DFT (PBEsol) predicts that the (001) surface of RhAg8 (space group #139) (4.1 Å slab) (remark: doubtful) has an electronic DOS in a window of about ±0.2 eV centered on the Fermi energy of 0.552 states/eV per atom.

DFT (PBEsol) predicts that the (10-10) surface of WCo (space group P63/mmc) (12.4 Å film) has an electronic DOS in a window of about ±0.2 eV centered on the Fermi energy of 0.990 states/eV per atom.

DFT (PBEsol) gives the (0001) surface of Y2Pd6B (space group R-3m) (13.9 Å film) an electronic DOS in a window of about ±0.2 eV centered on the Fermi energy of 0.457 states/eV per atom.

r²SCAN+rVV10 predicts that the (110) surface of L10 NiFe (space group #123) (7.0 Å slab) has an electronic DOS in a window of about ±0.2 eV centered on the Fermi energy of 0.925 states/eV per atom, a spin polarization around the Fermi energy of -69.59 % and a highest spin magnetic moment among all atomic sites of 3.132 Bohr magnetons.

SG4 gives the (001) surface of YZn2Ge2 (space group Cmcm) (7.9 Å film) an electronic DOS in a window of about ±0.2 eV centered on the Fermi energy of 0.431 states/eV per atom.

HSEsol predicts that a (001)-cut slab of Hf2O (thickness: approx. 8 Å) has an electronic DOS in a window of about ±0.2 eV centered on the Fermi energy of 0.470 states/eV per atom.

r2SCAN meta-GGA gives Ta2WSi2 (space group #127) an electronic DOS in a window of about ±0.2 eV centered on the Fermi energy of 0.480 states/eV per atom.

DFT (PBEsol) predicts that the (10-10) surface of Pd2NiAu (space group #166) (4.0 Å slab) has an electronic DOS in a window of about ±0.2 eV centered on the Fermi energy of 1.390 states/eV per atom, a spin polarization around the Fermi energy of -57.74 % and a highest spin magnetic moment among all atomic sites of 0.986 Bohr magnetons.

DFT-LDA predicts that a 2D form of CaC12 (space group #191) (3-layer) has an electronic DOS in a window of about ±0.2 eV centered on the Fermi energy of 0.191 states/eV per atom.

DFT-LDA gives the (101) surface of Mg3AuAg2 (space group #123) (9.3 Å slab) an electronic DOS in a window of about ±0.2 eV centered on the Fermi energy of 0.346 states/eV per atom.

TASK predicts that a 2D form of TaFeTe2 (space group #156) (1-layer-thick film) has an electronic DOS in a window of about ±0.2 eV centered on the Fermi energy of 0.272 states/eV per atom, a spin polarization around the Fermi energy of -99.72 % and a highest spin magnetic moment among all atomic sites of 2.033 Bohr magnetons.

rev-vdW-DF2 gives a (001) film of IrGeSe (about 14 Å thick (on the ordered crystal's own axes), with Te for the outermost Se) (remark: doubtful: the average over energy may be far from the value at the Fermi level itself, and can even change the other way) an electronic DOS in a window of about ±0.2 eV centered on the Fermi energy of 0.256 states/eV per atom.

HSE06 hybrid DFT predicts that the (11-20) surface of AuPd2InSn2 (space group #164) (6.8 Å slab) has an electronic DOS in a window of about ±0.2 eV centered on the Fermi energy of 0.330 states/eV per atom.

r2SCAN meta-GGA predicts that the (11-20) surface of Ti4SnC2Se (space group #187) (8.0 Å slab) has an electronic DOS in a window of about ±0.2 eV centered on the Fermi energy of 0.482 states/eV per atom.

vdW-DF2 gives a (110)-cut slab of FeCo5Al4 (t ≈ 8 Å, outermost Al atoms replaced with Sn) an electronic DOS in a window of about ±0.2 eV centered on the Fermi energy of 0.539 states/eV per atom, a spin polarization around the Fermi energy of -7.66 % and a highest spin magnetic moment among all atomic sites of 2.608 Bohr magnetons.

HSEsol predicts that a (100)-cut slab of CaPd4In2 (approximately 12 Å thick, indexed in the ordered unit cell, with Mg on the outermost Ca sites) has an electronic DOS in a window of about ±0.2 eV centered on the Fermi energy of 0.319 states/eV per atom.